Simulation summary

## α-niobium dioxide, Fe(i)
DD-RSH-CAM results
remark: this charge state isn't settled
d_NN(Fe–O) at q = +6: 1.94 Å
d_NN(Fe–O) at q = +4: 1.96 Å
d_NN(Fe–O) at q = 0: 1.91 Å